DFT results

r²SCAN gives monoclinic ZrTi2NbSi8 (Pm, #6) (+2% uniaxial strain along [100]) a theoretical band gap Eg of 0.0 eV.
RPBE gives GeTi3O8 (P3) a formation energy from the elements of -2.6 eV atom⁻¹.
LDA gives tetragonal HfVN2 (P4/mmm, #123) (spins ferromagnetic) (remark: doubtful: it includes the strain energy of another functional's geometry) a formation energy from the elements of -1.7 eV atom⁻¹.
GGA-PBE predicts that cubic AlIn3P4 (P-43m, #215) has an a-axis lattice constant of 5.839 Å, a ρ of 4.131 g cm⁻³ and a mean nearest-neighbor separation of 2.470 Å.
GGA-PBEsol predicts that trigonal Cu2InGaO4 (P-3m1, #164) (+2.25% shear strain between [1-100] and [0001]) has a wavenumber of the lowest-lying optical phonon at the Brillouin zone centre (negative if imaginary) of 41.22 1/cm.
SevenNet-l3i5 (machine-learned potential) gives monoclinic Bi4PO4I (C2/m, #12) (-0.75% biaxial strain in the (001) plane) a total energy per atom referenced to zero strain of 0.794 meV atom⁻¹ and a mean in-plane stress σ∥ (positive = tensile) of -0.827 GPa.
r²SCAN predicts that CdMn3Se4 (P3m1) has a net magnetic moment μ of 1.9 μB/atom.
rSCAN predicts that tetragonal GaAl2P3 (I-4m2, #119) (+2% biaxial strain in the (100) plane) has a theoretical band gap Eg of 1.8 eV.
GGA-PBEsol gives orthorhombic InAl5P6 (Pmm2, #25) (remark: doubtful) a direction-averaged optical dielectric constant of 8.692 and an orientationally averaged refractive index in the long-wavelength limit of 2.948.
GGA-PBEsol gives trigonal YYbAl2O6 (P-3m1, #164) a total (electronic + ionic) dielectric constant of 16.
PET-OMAD-S (machine-learned potential) predicts that tetragonal CdBi2 (I4122, #98) has an atomic volume of 33 Å3/atom.
GFN1-xTB (tight binding) gives trigonal In5AlN6 (P3m1, #156) an atomic volume of 17 Å3/atom.